Simulation summary

When InTi in Pm-3m (on the lattice of HfIn) is calculated with DFT-PBE (remark: doubtful), the average band velocity magnitude at E_F is 2.477 10⁵ m/s.

We ran DFT-PBE on rock-salt vanadium monoxide (remark: not the ground state) and found that its average band velocity magnitude at E_F is 3.064 10⁵ m/s, its spin polarization P close to the Fermi level is 58.65 % and its highest spin moment of any atom is 1.602 Bohr magnetons.

When RuReV2 in Fm-3m is calculated with vdW-DF-C09 (remark: doubtful), the average band velocity magnitude at E_F is 3.080 10⁵ m/s.

We ran DFT-PBE on L10 NiFe in P4/mmm (remark: doubtful) and found that its average band velocity magnitude at E_F is 4.591 10⁵ m/s.